Simulation summary

Ti$_{8}$Al$_{2}$C$_{3}$N$_{3}$ (P$\bar{3}$m1) was studied in PET-OMat-S (machine-learned potential), where its elastic constant C44 equals 130.5 GPa and its Poisson's ratio (Hill average) equals 0.212.

Within PET-OMat-S (machine-learned potential), intermetallic Pt$_{4}$Zn$_{3}$Ga (I4/mmm) is found to have an elastic constant C44 of 64.67 GPa, a Poisson's ratio (Hill average) of 0.339, a longitudinal speed of sound in a polycrystal of 4.174 km/s, a transverse speed of sound in a polycrystal of 2.059 km/s and an elastic Debye temperature of 280.8 K.

Within PBEsol, CoPTe (P213) is found to have an elastic constant C44 of 82.64 GPa, a Poisson's ratio (Hill average) of 0.210, a longitudinal speed of sound in a polycrystal of 6.067 km/s, a transverse speed of sound in a polycrystal of 3.675 km/s and an elastic Debye temperature of 480.2 K.

Within MACE-MPA-0 (machine-learned potential), intermetallic Ti$_{3}$Rh$_{2}$Pd (P4/mmm) is found to have an elastic constant C44 of 50.67 GPa, a Poisson's ratio (Hill average) of 0.382, a longitudinal speed of sound in a polycrystal of 5.245 km/s, a transverse speed of sound in a polycrystal of 2.288 km/s and an elastic Debye temperature of 310.5 K.